| formula | symmetry | theory | result |
|---|---|---|---|
| Au2Al | Pnma | r2SCAN | states at Fermi level with spin-orbit coupling 0.20 per eV per atom |
| Sr₂Ag₃AuGa₄ | No. 115 | r2SCAN | states at Fermi level with spin-orbit coupling 0.43 per eV per atom |
| Y₂Fe₂Rh₂IrB₄ | No. 69 | r2SCAN | states at Fermi level with spin-orbit coupling 0.36 per eV per atom; cohesive energy with spin-orbit coupling 5.97 eV/atom |
| PdAg₆Au | No. 123 | r2SCAN | states at Fermi level with spin-orbit coupling 0.20 per eV per atom |
| ScCo₄Sn | No. 216 | r2SCAN | states at Fermi level with spin-orbit coupling 0.96 per eV per atom |
| Pt5Zn4Ga | P4/mmm | r2SCAN | states at Fermi level with spin-orbit coupling 0.22 per eV per atom |
| YbPt₂B | No. 180 | r2SCAN | states at Fermi level with spin-orbit coupling 1.48 per eV per atom |
| KBaHg₆ | No. 187 | r2SCAN | states at Fermi level with spin-orbit coupling 0.51 per eV per atom |
| Au₃Al | No. 12 | r2SCAN | states at Fermi level with spin-orbit coupling 0.25 per eV per atom |
| Y2RuAu | Fm-3m | r2SCAN | states at Fermi level with spin-orbit coupling 0.56 per eV per atom |
| Pt₅SiBi | No. 123 | r2SCAN | states at Fermi level with spin-orbit coupling 0.52 per eV per atom |
| MgNiIr₂ | No. 8 | r2SCAN | states at Fermi level with spin-orbit coupling 0.62 per eV per atom; cohesive energy with spin-orbit coupling 4.91 eV/atom |
| half-Heusler ErPtBi | - | r2SCAN | states at Fermi level with spin-orbit coupling 0.03 per eV per atom |
| Pt₇Cu₃ | No. 12 | r2SCAN | states at Fermi level with spin-orbit coupling 0.77 per eV per atom; cohesive energy with spin-orbit coupling 4.89 eV/atom |
| CrSn₂O₅ | No. 2 | r2SCAN+U | states at Fermi level with spin-orbit coupling 0.18 per eV per atom |
| MoPd₂Au | No. 160 | r2SCAN | states at Fermi level with spin-orbit coupling 0.76 per eV per atom |